Computed values

With a calculation of effective masses (r²SCAN on HSE06's structure, without spin-orbit coupling), we obtain for triclinic Bi14MoO24 in P1 an energy separation between the CBM and the opposite-spin conduction band edge of 0.00 eV, a CB to CB+1 separation ΔE at the CBM k-point of 0.44 eV, a minimum VB1–VB2 splitting over states near the VBM of 0.02 eV, a hole effective mass in the lightest direction of 6.72 m₀, a mh* along the heaviest direction of 11.89 m₀ and a splitting between the spin-up and spin-down valence band maxima of 0.00 eV.

With a calculation of effective masses (r²SCAN on HSE06's structure, without spin-orbit coupling), we obtain for orthorhombic Mg2VN3 in Cmc2_1 an energy separation between the CBM and the opposite-spin conduction band edge of 0.00 eV, a CB to CB+1 separation ΔE at the CBM k-point of 0.16 eV, a minimum VB1–VB2 splitting over states near the VBM of 0.00 eV, a hole effective mass in the lightest direction of 0.80 m₀, a mh* along the heaviest direction of 4.31 m₀ and a splitting between the spin-up and spin-down valence band maxima of 0.00 eV.

Calculations on wurtzite GaAs in P63mc with a calculation of effective masses (r²SCAN on HSE06's structure, without spin-orbit coupling) yield an energy separation between the CBM and the opposite-spin conduction band edge of 0.00 eV, a CB to CB+1 separation ΔE at the CBM k-point of 0.13 eV, a minimum VB1–VB2 splitting over states near the VBM of 0.00 eV, a hole effective mass in the lightest direction of 0.48 m₀, a mh* along the heaviest direction of 0.80 m₀ and a splitting between the spin-up and spin-down valence band maxima of 0.00 eV. Measurements on GaAs (phase not stated) find a hole mass of 0.082 m_e (4 K).

Calculations on In2S5 in C2/c with a calculation of effective masses (r²SCAN on HSE06+D3's structure, without spin-orbit coupling) yield an energy separation between the CBM and the opposite-spin conduction band edge of 0.00 eV, a CB to CB+1 separation ΔE at the CBM k-point of 0.26 eV, a minimum VB1–VB2 splitting over states near the VBM of 0.00 eV, a hole effective mass in the lightest direction of 1.15 m₀, a mh* along the heaviest direction of 3.64 m₀ and a splitting between the spin-up and spin-down valence band maxima of 0.00 eV.

With a calculation of effective masses (r²SCAN on HSE06's structure, without spin-orbit coupling), we obtain for tetragonal K2MgSnTe4 in I-42m an energy separation between the CBM and the opposite-spin conduction band edge of 0.00 eV, a CB to CB+1 separation ΔE at the CBM k-point of 2.25 eV, a minimum VB1–VB2 splitting over states near the VBM of 0.01 eV, a hole effective mass in the lightest direction of 0.63 m₀, a mh* along the heaviest direction of 1.31 m₀ and a splitting between the spin-up and spin-down valence band maxima of 0.00 eV.

With a calculation of effective masses (r²SCAN on HSE06's structure, without spin-orbit coupling), we obtain for tetragonal Mg3Hg2Se5 in I-4m2 an energy separation between the CBM and the opposite-spin conduction band edge of 0.00 eV, a CB to CB+1 separation ΔE at the CBM k-point of 2.10 eV, a minimum VB1–VB2 splitting over states near the VBM of 0.00 eV, a hole effective mass in the lightest direction of 0.60 m₀, a mh* along the heaviest direction of 22.09 m₀ and a splitting between the spin-up and spin-down valence band maxima of 0.00 eV.

With a calculation of effective masses (r²SCAN on HSE06's structure, without spin-orbit coupling), we obtain for monoclinic MgZn3O4 in Cm an energy separation between the CBM and the opposite-spin conduction band edge of 0.00 eV, a CB to CB+1 separation ΔE at the CBM k-point of 4.47 eV, a minimum VB1–VB2 splitting over states near the VBM of 0.00 eV, a hole effective mass in the lightest direction of 1.43 m₀, a mh* along the heaviest direction of 4.60 m₀ and a splitting between the spin-up and spin-down valence band maxima of 0.00 eV.

With a calculation of effective masses (r²SCAN on HSE06's structure, without spin-orbit coupling), we obtain for Ti3SnO8 in Immm an energy separation between the CBM and the opposite-spin conduction band edge of 0.00 eV, a CB to CB+1 separation ΔE at the CBM k-point of 0.57 eV, a minimum VB1–VB2 splitting over states near the VBM of 0.51 eV, a hole effective mass in the lightest direction of 1.62 m₀, a mh* along the heaviest direction of 2.66 m₀ and a splitting between the spin-up and spin-down valence band maxima of 0.00 eV.